Ti3O5 (Cc) / HSE06, on the structure from r²SCAN+U, of the electrons alone, at long wavelengths / refractive index: 2.452 / birefringence: 0.281; vs measured: Ti3O5 (C2/m): refractive index = 2.32 (at 589 nm, greatest principal value)